First-principles data

* Cd5OS4 (space group #119), tellurium substituting for sulfur (TeS) (site 2 of 2), 1 out of 12: r2SCAN+D3(BJ) (remark: doubtful: it includes the strain energy of another functional's geometry) ΔE_sub 1.02 eV
* MnCoFe3Ni3 (space group #107): r2SCAN meta-GGA formation energy -0.04 eV atom⁻¹
* TaRu6Al5 (space group C2/m): BEEF-vdW electronic DOS in a window of about ±0.4 eV centered on the Fermi energy 0.655 states/eV per atom
* Ni8In3AuZn4 (space group Immm): DFT (PBEsol) (remark: doubtful: the cell and its end members may not have kept one structure) excess enthalpy over a mechanical mixture of I4/mmm Ni2AuZn and I4/mmm Ni2InZn 0.074 meV per atom
* Mo3NiB3 (space group Cmcm): r2SCAN+rVV10 electronic DOS in a window of about ±0.4 eV centered on the Fermi energy 0.364 states/eV per atom
* Ba2Sr2Zn, (001) film, approximately 13 Å thick, indexed in the ordered unit cell, with Eu on the outermost Sr sites: r2SCAN meta-GGA magnetization M 3.12 μB per atom
* Ti3W4(0001) surface (space group #166), film 19.0 angstroms in thickness: HSE12s E_vac − EF 4.44 eV
* HfZrMo4O16 (space group #6): TM hole effective mass (harmonic mean over directions) 2.861 m_e
* AuHf (space group P4/nmm), (001) surface, 18.8 Å film: DFT-LDA E_vac − EF 3.64 eV
* Au3Ag2In (space group #187), neutral indium-on-silver antisite defect (InAg), periodic cell with 24 atoms: DFT (PBEsol) electronic DOS in a window of about ±0.4 eV centered on the Fermi energy 0.285 states/eV per atom
* Hf3ZrIr4Ni4 (space group #8): r2SCAN meta-GGA average bond length from Hf to its 15 closest atoms 3.003 Å, average bond length from Zr to its 15 closest atoms 3.007 Å
* CaPb3O2Po2 (space group #74): HSE06 hybrid DFT calculated electronic band gap 1.44 eV
* YSc3In2N6 (space group #10), neutral scandium-on-indium antisite defect (ScIn), periodic cell with 24 atoms: r2SCAN meta-GGA mean radial displacement of the defect's first coordination shell (positive outward) -0.046 Å, maximum host-atom displacement 0.076 Å
* BaFe2H6(10-11) surface (space group #191), film 6.2 angstroms in thickness: HSE06 hybrid DFT (remark: doubtful: it includes the strain energy of another functional's geometry) surface formation energy 0.49 J/m²
* ScGe3 (space group Cmcm), neutral Ge-on-Sc antisite, 32-atom cell: r2SCAN+SOC electronic DOS in a window of about ±0.4 eV centered on the Fermi energy 0.344 states/eV per atom
* Y3PdCu2 (space group P4/mmm): r2SCAN+SOC electronic DOS in a window of about ±0.2 eV centered on the Fermi energy 0.691 states/eV per atom
* perovskite rubidium copper trifluoride(100) surface (space group #140), film 11.8 angstroms in thickness: r2SCAN+SOC E_vac − EF 6.04 eV
* Y3CuO6 (space group #2), scandium substituting for yttrium (ScY) (6-fold site), 1 out of 9: vdW-DF2 (remark: doubtful: it includes the strain energy of another functional's geometry) ΔE_sub 0.32 eV
* Cs3Ag3As2 (space group R-3m): DSH calculated electronic band gap 2.39 eV
* OsHCl6 (space group #12), iridium substituting for osmium (IrOs), 1 out of 4: HSE06 hybrid DFT calculated gap between the highest occupied and lowest unoccupied levels 0.818 eV, total spin magnetic moment of the cell 1 μB, maximum spin magnetic moment on a single atom 1.796 μB
* MgZn2N2(11-20) surface (space group #164), film 8.3 angstroms in thickness: WC electron affinity (EA) 4.35 eV
* BaCaMg2P2H2 (space group #74): vdW-DF3-opt2 (remark: doubtful: it includes the strain energy of another functional's geometry) excess enthalpy over a mechanical mixture of P4/nmm BaMgPH and P4/nmm CaMgPH 12.95 meV per atom
* SrZn2P2(100) surface (space group #139), film 11.7 angstroms in thickness: HSE06 hybrid DFT electron affinity (EA) 3.31 eV
* KRb2Tl3I6 (space group #12): TPSS excess enthalpy over a mechanical mixture of R-3m RbTlI2 and R-3m KTlI2 0.779 meV per atom
* KGeF2Cl(010) surface (space group #11), film 8.8 angstroms in thickness: HISS calculated electronic band gap 5.23 eV
* SrScAs (space group #129): PET-OMat-S (machine-learned potential) (remark: without LO-TO splitting) ω_max(Γ) 271 cm^-1
* Tl3CO3F (space group #176): DD-r2SCANH calculated widest band gap in the vicinity of the Fermi level 4.542 eV, calculated gap between the highest occupied and lowest unoccupied levels 4.542 eV
* Ga8As7Sb (space group P3m1), Al substituting for Ga (site 8 of 8), 4.17% Al: HSE06 hybrid DFT (remark: doubtful: differences from other cells or methods may come from unequal k-meshes, smearings or other settings) calculated widest band gap in the vicinity of the Fermi level 0.487 eV, calculated gap between the highest occupied and lowest unoccupied levels 0.487 eV
* Cs4TeHI (space group I4mm), neutral Te-on-I antisite, 35-atom cell, from the pure elements: DFT (PBEsol) formation energy 2.14 eV
* Nb8RuAl3C4 (space group #44), neutral native ruthenium interstitial (Ru(i)), 32-atom host supercell, chemical potentials taken from the elemental phases: rMS-RPBEl (remark: doubtful: it includes the strain energy of another functional's geometry) formation energy 0.47 eV
* Nb8Ru (space group #139): r2SCAN+SOC electronic DOS in a window of about ±0.2 eV centered on the Fermi energy 0.912 states/eV per atom
* PtCoGe (space group #156): DFT (PBEsol) mean atomic volume 13.4 Å³ per atom